Calculated properties

Crystal  Case  Theory  Remark  Isotropic ⁴⁷Ti hyperfine coupling a [MHz]  Axial ⁴⁷Ti hyperfine coupling b (A∥ = a + 2b) [MHz]  Quadrupole coupling eQVzz/h of ⁴⁷Ti [MHz]  Net spin on the atom (in its Voronoi cell) [electrons]
anatase TiO2  defect pair of a N substitutional on O and a F substitutional on O, charge +1, spin 1/2, about Cs symmetry, nucleus: Ti with 4 O at 1.85 to 1.93 Å, 1 N at 2.00 Å and 1 F at 2.26 Å, 2.0 Å from the atom with the most spin  DD-PBE0 on HSE06 geometries  this charge is never the stable one  4.48  0.24  37.1  -0.020